C10H8N2O2Te in P-1 by optB88-vdW (remark: doubtful: it includes the strain energy of another functional's geometry) → formation energy from the elements -0.07 eV atom⁻¹
Cd2Hg3S5 in R3m, -2.4% uniaxial strain along [1-100] by PET-MAD-S 1.6 (machine-learned potential) → atomic volume 25.7 Å^3/atom
RhOsSr2O6 in R-3 by CHGNet 0.3.0 (machine-learned potential) → atomic volume 12.7 Å^3/atom
Al2Sr4Ge2AsP in Pm by r2SCANh → computed energy band gap 0.81 eV
Cu3Ag2Co2 in I4mm by PET-OMat-S (machine-learned potential) → elastic stiffness c44 66.16 GPa, Poisson's ratio (Voigt–Reuss–Hill average) 0.345, longitudinal wave velocity of the polycrystalline aggregate 4.528 km/s, polycrystalline transverse sound velocity 2.202 km/s, θD from the mean sound velocity 310.7 K
GaAs5Se6Te3 in P3m1, +3% biaxial strain in the (0001) plane by HSE06+D3(BJ) → computed minimum direct band gap 0.685 eV
Pt3Fe8Co in P2/m by SevenNet-0 (machine-learned potential) → formation energy from the elements -0.12 eV atom⁻¹
Cu2BeGeS4 in I-4, -1% biaxial strain in the (001) plane by HSE06 → strain perpendicular to the (001) plane 1.070 %
Zn5Er in P6/mmm by r2SCAN → net spin moment 0.47 Bohr magnetons per atom
Hg7MgTe8 in I-42m by PET-OMAD-S (machine-learned potential) → formation energy from the elements -0.22 eV atom⁻¹
In2CS in I-42d, +1.5% uniaxial strain along [110] by r2SCAN → absorption edge at α = 10 μm⁻¹ 2.522 eV, optical reflectance for 589 nm light 26.11 %, refractive index at 589 nm 3.055, optical constant k at λ = 589 nm 0.305, refractive index at 193 nm 1.880, optical constant k at λ = 193 nm 2.006
ZnMgO2 in P3m1 by HSE06@PBE → computed energy band gap 3.60 eV; vs experiment: Mg0.5Zn0.5O (alloy): band gap = 4.5 eV (film)